Computed values

Task: estimate the HSE06 on r2SCAN geometries result for F-43m AlAs containing 6.8×10²⁰ cm⁻³ of Si_As defects (3.12% of As sites) (neutral dopants in a periodic supercell, undoped r2SCAN lattice parameters, without SOC) (remark: not checked against measurements).
Answer: doping-induced valence band edge shift (aligned at the host cores) 0.179 eV, spectral weight PKm(k) of the valence band edge state 86 %, Si share of the VB edge 9.2 %, conduction-band shift ΔEc relative to the undoped crystal, aligned at the host cores 0.036 eV, Bloch character retained by the conduction band edge 99 % and projection of the CBM state onto Si 0.9 %

Task: estimate the RPBE ΔSCF on r2SCAN+rVV10 geometries result for a C atom (bonded to 2 H, N and C; one of 6 alike) of intact adsorbed Ta(NtBu)(NEt2)3 on clean Ru(0001) (adsorbed at a surface density of 0.63 × 10¹⁴ per cm²) (remark: not checked against measurements).
Answer: core-level C 1s binding-energy shift (relative to C bonded to 2 H, N and C in gaseous Ta(NtBu)(NEt2)3, a mean over 6 such atoms, after adding the adsorbate-free surface's work function) -0.38 eV

Q: What does HSE06 hybrid DFT give for a v_O-Al_La pair in hexagonal La2O3 (space group P-3m1) (charge -1, spin 1/2, on the O site with 4 La at a mean 2.39 Å, about Cs symmetry, nucleus: Al with 3 O at 1.84 to 1.86 Å, part of the defect, 3.93 Å from the atom with the most spin)?
A: The ²⁷Al quadrupolar coupling constant is 8.37 MHz, the η_EFG is 0.68 and the site spin magnetisation (Voronoi-cell integration) is 0.002 electrons.

Task: estimate the HSE06 hybrid DFT result for Al on Hf's site next to interstitial H in HfO2 (space group Pca21) (charge +1, spin 1/2, about C1 symmetry) (remark: a lower, rearranged state exists; the electron may be partly the host's own).
Answer: sum of Al atomic spin populations 0.00 electrons, sum of H atomic spin populations 0.00 electrons, sum of Hf atomic spin populations -0.03 electrons and sum of O atomic spin populations 1.03 electrons

Task: estimate the PBEsol ΔSCF on HSE06+D3(BJ) geometries result for a Hf atom (bonded to 6 O at 1.92 to 2.39 Å; 2.5 Å from the defect's centre; 6.1 Å into the amorphous HfO2 from the interface) at an O vacancy (charge +2; 4.2 Å into the amorphous HfO2 from the interface) in a stack of amorphous HfO2 film on a monolayer of MoS2 (remark: atoms' shifts narrowly missed their lab check; one small model of the interface; the frozen core made Hf's shifts 21% too large in test molecules).
Answer: Hf 4f chemical shift relative to the same atom in the absence of the defect 0.67 eV, Hf 4f ΔBE, initial-state part (with defect minus without, same atom) 0.73 eV and Hf 4f ΔBE, final-state part (with defect minus without, same atom) -0.06 eV

Q: What does optB88-vdW on rev-vdW-DF2 geometries give for an ordered monolayer of the alcohol C8H18O (R-OH → RO* + H*, R = octyl, H* on a surface anion) on bare monoclinic ZrO2(-111) (2.25 molecules per nm², 1 per cell) (remark: not checked against measurements)?
A: The average reaction energy per adsorbate (uncoated surface and gas as reference, negative = favourable) is -2.33 eV.

Q: What does rev-vdW-DF2 give for Al(CH3)2Cl* → Al(CH3)2* + Cl*, Al/Ni-terminated NiAl(110), 1.2 iPr-dad nm⁻² precoverage (1.64 nm² cell, iPr-dad: 1,4-diisopropyl-1,4-diazabutadiene) (remark: this method missed its lab check on clean surfaces' barriers; the saddle has no imaginary mode on a rigid slab; the clean surface's cell may differ in width)?
A: The transition-state energy relative to that on the clean surface, both referenced to the gas phase is -0.26 eV.

Q: What does LDA on PBEsol geometries give for Sn randomly substituted for Rh in Rh (space group Fm-3m) (N_defects/N_sites = 2.9/100)?
A: The N(EF) is 1.2 states/(eV atom).